DFT results

formula & space group & case & theory & remark & result \\
\hline
CaCuAl & I4/mmm & (100) surface, 6.5 Å film & optB86b-vdW & doubtful: it includes the strain energy of another functional's geometry & surface energy 1.03 J/m2 \\
fluorite-type CoSi$_{2}$ & Fm$\bar{3}$m, cubic & Mo dopant on a Co site, 1 out of 8 & GGA-PBEsol & - & substitution energy 2.17 eV \\
CoNi$_{3}$Si$_{4}$ & Pmc2$_{1}$, orthorhombic & (110) slab, 8.5 Å thick film & r²SCAN & - & surface energy 2.23 J/m2 \\
Pt$_{2}$Ni$_{2}$Cu$_{5}$Al & C2, monoclinic & Au dopant on a Cu site (next to 2 Al, 6 Cu, 2 Ni and 2 Pt), 1 out of 15 & HSE & - & density of states within about 0.4 eV of the Fermi level 0.344 states/eV per atom \\
RuIrCu & P4/nmm, tetragonal & (101) slab, 10.4 Å thick film & r²SCAN & - & density of states within about 0.2 eV of the Fermi level 0.948 states/eV per atom \\
Sc$_{7}$AlN$_{8}$ & P2/m, monoclinic & - & r²SCAN & - & lattice constant a 5.469 Å; lattice constant b 3.152 Å; lattice constant c 10.45 Å \\
Fe2Co2PtNi7 & P4/mmm & - & r²SCAN & - & lattice constant a 3.550 Å; lattice constant c 10.69 Å \\
Mg$_{2}$Ge$_{2}$PAs$_{3}$ & C2, monoclinic & - & r²SCAN & - & formation energy -0.37 eV/atom \\
Sr$_{4}$Cu$_{4}$ScAl$_{3}$N$_{4}$ & I4mm, tetragonal & - & HSE & - & volume 18.0 Å³/atom \\
Fe$_{2}$Co$_{3}$ & R$\bar{3}$m, rhombohedral & - & GGA-PBEsol & - & volume 10.8 Å³/atom \\
Ca$_{2}$PdAu$_{3}$In$_{2}$ & P3m1, trigonal & neutral Au-site vacancy (next to 3 Au, 4 Ca, 3 In and 1 Pd), 32 atoms per supercell & WC & - & density of states within about 0.4 eV of the Fermi level 0.448 states/eV per atom \\
FeP4 & - & (110) film, about 9 Å thick, with Sb for the outermost P & HSE & - & computed smallest direct gap 1.426 eV \\
Fe$_{6}$Ga$_{2}$B & P$\bar{6}$2m, hexagonal & - & DFT-LDA & - & density of states within about 0.4 eV of the Fermi level 0.831 states/eV per atom; spin polarisation near the Fermi level -20.05 %; largest spin moment on one atom 2.115 μB; magnetocrystalline anisotropy (positive for an easy axis) -0.103 meV/atom; magnetocrystalline anisotropy per volume (positive for an easy axis) -1.566 MJ/m³; orbital moment of the most magnetic element 0.041 μB \\
Ga$_{3}$NPSb & Cm, monoclinic & (010) slab, 5.6 Å thick film & HSE & doubtful: it includes the strain energy of another functional's geometry & surface energy 0.58 J/m2 \\
orthorhombic BaTiO$_{3}$ & - & Cs dopant on a Ba site, 1 out of 8 & TM & doubtful & net spin moment of the cell 0.330 μB; largest spin moment on one atom 0.021 μB \\
NbGe & P2$_{1}$3, cubic & (001) slab, 15.3 Å thick film & HISS & - & work function 4.14 eV \\